| formula | space group | case | theory | remark | result |
|---|---|---|---|---|---|
| Ni4MgSb | C2/m | - | optB86b-vdW | - | density of states within about 0.2 eV of the Fermi level 0.702 states/eV per atom |
| LaPt2Al | R-3m | - | PBEsol | - | density of states within about 0.2 eV of the Fermi level 0.499 states/eV per atom; mean Fermi velocity 5.542 10⁵ m/s; shear modulus (Hill average) 37.91 GPa; Young's modulus (Hill average) 102.1 GPa; elastic constant C11 186.8 GPa; elastic constant C12 86.72 GPa |
| LaY3 | P-6m2 | keeping the LaSc3 lattice | rev-vdW-DF2 | - | density of states within about 0.2 eV of the Fermi level 1.526 states/eV per atom; mean Fermi velocity 2.726 10⁵ m/s |
| Hf2PSe2 | R-3m | - | r2SCAN+D3(BJ)-ATM | - | density of states within about 0.2 eV of the Fermi level 0.279 states/eV per atom |
| WCo2Ni | I4/mmm | - | LDA | - | density of states within about 0.2 eV of the Fermi level 1.135 states/eV per atom; mean Fermi velocity 2.272 10⁵ m/s |
| AlZr2Ti | P4/mmm | - | PBEsol | - | density of states within about 0.2 eV of the Fermi level 1.050 states/eV per atom; mean Fermi velocity 3.357 10⁵ m/s; Drude plasma energy (mean over directions) 4.819 eV; Drude plasma energy (in the basal plane) 4.981 eV; Drude plasma energy (along c) 4.478 eV; resistivity times mean free path, ρλ (mean over directions) 8.863 10⁻¹⁶ Ω m² |
| LiRuGa2 | Fm-3m | - | SG4 | - | density of states within about 0.2 eV of the Fermi level 0.415 states/eV per atom; mean Fermi velocity 7.091 10⁵ m/s; Drude plasma energy (mean over directions) 6.621 eV; resistivity times mean free path, ρλ (mean over directions) 8.620 10⁻¹⁶ Ω m² |
| CuAu2Zn | P4mm | - | r2SCAN | - | density of states within about 0.2 eV of the Fermi level 0.255 states/eV per atom; mean Fermi velocity 11.94 10⁵ m/s; Drude plasma energy (mean over directions) 8.134 eV; Drude plasma energy (in the basal plane) 8.255 eV; Drude plasma energy (along c) 7.886 eV; resistivity times mean free path, ρλ (mean over directions) 9.074 10⁻¹⁶ Ω m² |
| Ca2PtIn | P4/mmm | - | rev-vdW-DF2 | - | density of states within about 0.2 eV of the Fermi level 0.504 states/eV per atom |
| Rh2CuAl3 | P3m1 | - | r2SCAN | - | density of states within about 0.2 eV of the Fermi level 0.506 states/eV per atom; Drude plasma energy (mean over directions) 4.578 eV; Drude plasma energy (in the basal plane) 5.280 eV; Drude plasma energy (along c) 2.667 eV; resistivity times mean free path, ρλ (mean over directions) 12.06 10⁻¹⁶ Ω m²; resistivity times mean free path, ρλ (in the basal plane) 9.331 10⁻¹⁶ Ω m² |
| Ti4GeC2S | P-6m2 | - | r2SCAN+rVV10 | - | density of states within about 0.2 eV of the Fermi level 0.386 states/eV per atom |
| TaRuPtNi | Pmmm | - | PBEsol | - | density of states within about 0.2 eV of the Fermi level 0.772 states/eV per atom; mean Fermi velocity 2.837 10⁵ m/s; shear modulus (Hill average) 142.4 GPa; Young's modulus (Hill average) 366.1 GPa; Drude plasma energy (mean over directions) 4.316 eV; resistivity times mean free path, ρλ (mean over directions) 10.74 10⁻¹⁶ Ω m² |
| In3Ga2N4As | R3m | uniaxially strained by +1.5% along [0001] | optB88-vdW | - | density of states within about 0.2 eV of the Fermi level 0.041 states/eV per atom |
| Ni4MnGe3 | Im-3m | - | r2SCAN+rVV10 | not the ground state | density of states within about 0.2 eV of the Fermi level 0.385 states/eV per atom; spin polarisation near the Fermi level 1.55 %; largest spin moment on one atom 3.848 μB |
| TaAuAl | P63/mmc | - | HSE12 | - | density of states within about 0.2 eV of the Fermi level 0.274 states/eV per atom; shear modulus (Hill average) 85.74 GPa; Young's modulus (Hill average) 222.9 GPa; elastic constant C11 308.8 GPa; elastic constant C12 147.5 GPa; elastic constant C13 115.2 GPa |
| TiWN | P31m | - | r2SCAN+rVV10 | - | density of states within about 0.2 eV of the Fermi level 0.380 states/eV per atom |
| Pt2HfGe2 | I4/mmm | - | HSE12s | - | density of states within about 0.2 eV of the Fermi level 0.330 states/eV per atom |
| VW2CN2 | C2 | pressurized to 5 GPa | HSE06 | - | density of states within about 0.2 eV of the Fermi level 0.277 states/eV per atom |
| Ca2RhNi2 | Immm | - | WC | - | density of states within about 0.2 eV of the Fermi level 0.667 states/eV per atom |
| BaPdCdGa | R3m | keeping the BaPdInGa lattice | HSE06 | - | density of states within about 0.2 eV of the Fermi level 0.481 states/eV per atom; mean Fermi velocity 6.133 10⁵ m/s |
| Ba2SrMg | F-43m | - | rMS-RPBEl | doubtful | density of states within about 0.2 eV of the Fermi level 1.046 states/eV per atom; mean Fermi velocity 2.776 10⁵ m/s |
| antiperovskite La3CSn | - | - | PBEsol | - | density of states within about 0.2 eV of the Fermi level 0.546 states/eV per atom; Drude plasma energy (mean over directions) 2.851 eV; resistivity times mean free path, ρλ (mean over directions) 25.93 10⁻¹⁶ Ω m² |
| CaRhNiSi2 | I-4m2 | uniaxially strained by +2.4% along [110] | HSE06 | - | density of states within about 0.2 eV of the Fermi level 0.454 states/eV per atom; energy relative to the unstrained cell 2.719 meV/atom; uniaxial stress, positive in tension 2.032 GPa |
| AuCu2SbS4 | I-42m | uniaxially strained by +2% along [001] | PBEsol+D3 | - | density of states within about 0.2 eV of the Fermi level 0.175 states/eV per atom |
| SrLaAu2P2 | P-3m1 | - | HSE06 | - | density of states within about 0.2 eV of the Fermi level 0.304 states/eV per atom |
| BaZn2Al2 | P4/mmm | - | LDA | - | density of states within about 0.2 eV of the Fermi level 0.425 states/eV per atom |
| Sc2RuCu2 | I4/mmm | - | PBEsol | - | density of states within about 0.2 eV of the Fermi level 0.414 states/eV per atom; shear modulus (Hill average) 61.23 GPa; Young's modulus (Hill average) 158.6 GPa; elastic constant C11 213.7 GPa; elastic constant C12 91.13 GPa; elastic constant C13 89.56 GPa |
| HfZrNi4B4 | Cmmm | under +1.2% shear between [001] and [010] | optB88-vdW | - | density of states within about 0.2 eV of the Fermi level 0.552 states/eV per atom |
| MnCo4Pd | P2/m | - | PBEsol | - | density of states within about 0.2 eV of the Fermi level 0.898 states/eV per atom; spin polarisation near the Fermi level -41.59 %; shear modulus (Hill average) 90.74 GPa; Young's modulus (Hill average) 235.3 GPa; largest spin moment on one atom 2.986 μB; Poisson's ratio (Hill average) 0.297 |
| PbSi4C | Imm2 | uniaxially strained by -3.6% along [010] | optB88-vdW | - | density of states within about 0.2 eV of the Fermi level 0.278 states/eV per atom; energy relative to the unstrained cell 11.11 meV/atom; uniaxial stress, positive in tension -4.965 GPa |
| FePt2Zn | P4/mmm | - | WC | - | density of states within about 0.2 eV of the Fermi level 0.455 states/eV per atom; mean Fermi velocity 5.863 10⁵ m/s; spin polarisation near the Fermi level -40.68 %; largest spin moment on one atom 3.049 μB |
| CaLaNi2Si4 | Amm2 | - | HSE06 | - | density of states within about 0.2 eV of the Fermi level 0.312 states/eV per atom; shear modulus (Hill average) 64.02 GPa; Young's modulus (Hill average) 160.2 GPa; Poisson's ratio (Hill average) 0.251; longitudinal speed of sound in a polycrystal 6.262 km/s; transverse speed of sound in a polycrystal 3.611 km/s |